DFT results

Q: What does HSE06 + spin-orbit coupling give for holes in alpha-AgSbS2 [C2/c]?
A: The 900 K Seebeck coefficient when doped to 1e+18 carriers per cubic centimeter is 778 μV K⁻¹, the 900 K Seebeck coefficient when doped to 1e+19 carriers per cubic centimeter is 579 μV K⁻¹, the 900 K Seebeck coefficient when doped to 1e+20 carriers per cubic centimeter is 381 μV K⁻¹ and the 900 K Seebeck coefficient when doped to 1e+21 carriers per cubic centimeter is 184 μV K⁻¹.

Task: estimate the HSE06 + spin-orbit coupling result for holes in tetragonal cesium uranate (Cs₂UO₄) [No. 139].
Answer: maximum S²σ/τ at 300 K 9.4 ×10¹⁰ W/(m K² s), maximum S²σ/τ at 600 K 25 ×10¹⁰ W/(m K² s) and maximum S²σ/τ at 900 K 39 ×10¹⁰ W/(m K² s)

Task: estimate the HSE06 + spin-orbit coupling result for electrons as charge carriers in tetragonal SnBeCu₂Te₄ [No. 82].
Answer: 600 K Seebeck coefficient when doped to 1e+18 carriers per cubic centimeter -510 μV K⁻¹, 600 K Seebeck coefficient when doped to 1e+19 carriers per cubic centimeter -329 μV K⁻¹, 600 K Seebeck coefficient when doped to 1e+20 carriers per cubic centimeter -155 μV K⁻¹ and 600 K Seebeck coefficient when doped to 1e+21 carriers per cubic centimeter -57 μV K⁻¹

Q: What does r2SCAN + spin-orbit coupling give for holes in Cu2HgSnSe2S2 [C2] (remark: The undoped crystal's own electrons and holes change the coefficient by 10 μV/K or more up to 10¹⁹ per cm³ at 300 K, up to 10²⁰ at 600 K and up to 10²⁰ at 900 K, and the second set's often at heavier doping and lower temperature too. Those values, of which some even have their sign reversed, hang on the gap, and on giving electrons and holes the same relaxation time. r2SCAN can close a real gap. HSE06 gives these bands a gap of 0.49 eV)?
A: The 300 K Seebeck coefficient when doped to 1e+18 carriers per cubic centimeter is -35 μV K⁻¹, the 300 K Seebeck coefficient when doped to 1e+19 carriers per cubic centimeter is 103 μV K⁻¹, the 300 K Seebeck coefficient when doped to 1e+20 carriers per cubic centimeter is 187 μV K⁻¹ and the 300 K Seebeck coefficient when doped to 1e+21 carriers per cubic centimeter is 65 μV K⁻¹.

Q: What does r²SCAN give for trigonal SnMgTeO₆ [No. 150] (600 K)?
A: The κ_L along a is 4.2 W m⁻¹ K⁻¹, the lattice thermal conductivity along [010] is 4.2 W m⁻¹ K⁻¹ and the LTC along the c-axis is 3.8 W m⁻¹ K⁻¹.

Q: What does r²SCAN give for ε-indium monoselenide [No. 187]?
A: The refractive index for light polarized perpendicular to the c axis is 2.710 and the refractive index for light polarized along the c axis is 2.645.

Q: What does r²SCAN give for monoclinic Zn₂Ba₂AsPO [No. 8]?
A: The temperature derivative of the conduction band minimum energy at 300 K without thermal expansion is -0.04 meV/K, the zero-point renormalization of the conduction band minimum at fixed lattice parameters is -33 meV and the phonon-induced CBM shift at T = 300 K in a fixed cell is -39 meV.

Q: What does r²SCAN give for rhombohedral KZn₂BO₃Br₂ [No. 155]?
A: The c_v at 298 K is 0.450 kJ/(kg K).